Computed values

Compound; Space group; System; Method; Remark; Result; lab value
AgPdAu₆; No. 139; -; hybrid DFT (HSE06); -; lowest zone-centre optic mode frequency (negative when imaginary) 58.80 1/cm; -
L12 TiCo3; Pm-3m; +1.2% biaxial strain in the (110) plane; DFT-PBEsol; without LO-TO splitting; highest-frequency Γ mode without LO–TO splitting 292 1/cm; -
Ti₂PtPd; No. 65; -; DFT-PBEsol; -; K_0 198 GPa; -
MgMnCo₂; No. 123; -; hybrid DFT (HSE06); doubtful: it relaxed to a cell whose proportions differ from the given one's by over 8%; "transverse acoustic velocity v_T in polycrystalline form 3.016 km/s; elastic-constant Debye temperature T_D 398.8 K"; -
Ga4NPAs2; Amm2; -; DFT (r2SCAN); -; density of states within about 0.2 eV of the Fermi energy 0.072 states/eV per atom; -
Na2TlPSe4; I-42m; at 2 GPa; HSE12s; without LO-TO splitting; highest-frequency Γ mode without LO–TO splitting 452 1/cm; -
NbW2RuC4; Cmm2; -; mBEEF; -; average volume per atom 10.3 Å³/atom; -
ordered AlAs₀.₂₅P₀.₇₅; No. 156; -; DFT (LDA); -; theoretical electronic band gap 1.60 eV; -
Ta2O5; Cmmm; -; HISS+SOC; -; theoretical electronic band gap 4.37 eV; Ta2O5 (phase not stated): band gap 4.0 eV (approximate)
In₃AlAs₂Sb₂; No. 156; -1% uniaxial strain along [0001]; DFT-PBEsol; -; average volume per atom 29.7 Å³/atom; -
SrCuP; No. 194; -; optB88-vdW; -; lowest zone-centre optic mode frequency (negative when imaginary) 101.9 1/cm; -
CrSnO₄; No. 65; -; DFT (LDA); -; highest spin moment of any atom 2.203 μB; -
AgGa3As2Se2; P-4m2; -1.2% biaxial strain in the (110) plane; hybrid DFT (HSE06); -; out-of-plane strain ε_⊥ for the (110) orientation 1.264 %; -
Ti₂Ni₃; No. 12; on the lattice of Ti2Au3; HSEsol; -; theoretical electronic band gap 0.00 eV; -
Ta₄W₂Ru₃; No. 164; -; hybrid DFT (HSE06); -; theoretical electronic band gap 0.00 eV; -
ZrV₅Sn₂; No. 115; -; PET-OMat-S (machine-learned potential); -; lowest zone-centre optic mode frequency (negative when imaginary) 79.21 1/cm; -
CsAgS; No. 129; -; revTPSS; -; m_e* 0.24 m0; -
ordered HgS₀.₄Se₀.₆; No. 119; -; PET-OMat-S (machine-learned potential); without LO-TO splitting; highest-frequency Γ mode without LO–TO splitting 222 1/cm; -
HfRu2Si2; I4/mmm; -; SevenNet-0 (machine-learned potential); -; "C44 0.34 GPa; ν (Hill average) 0.457; longitudinal sound velocity v_l (polycrystalline) 4.466 km/s; transverse acoustic velocity v_T in polycrystalline form 1.263 km/s; elastic-constant Debye temperature T_D 171.7 K"; -
bromellite (beryllium oxide); -; +3.6% shear strain between [0001] and [1-100]; DFT (r2SCAN); without LO-TO splitting; highest-frequency Γ mode without LO–TO splitting 892 1/cm; unstrained BeO (bromellite, P63mc): highest zone-centre phonon 1097 cm⁻¹ (Raman)
IrPt4; I4/m; -2% uniaxial strain along [110]; DFT-PBEsol; without LO-TO splitting; highest-frequency Γ mode without LO–TO splitting 188 1/cm; -
TlHfS2Cl; P21/m; -3% uniaxial strain along [010]; hybrid DFT (HSE06); -; theoretical electronic band gap 2.14 eV; -
K₂AuBrCl₃; No. 38; -; HSEsol; -; "highest zone-center phonon frequency of the computed cell 276.0 1/cm; mixing energy relative to K₂AuBr₄ and K₂AuCl₄ in the P4/mmm structure -0.304 meV per atom"; -
BaMg3SnN4; Cm; -; SCAN; doubtful; reciprocal of the direction-averaged inverse hole effective mass 1.050 m0; -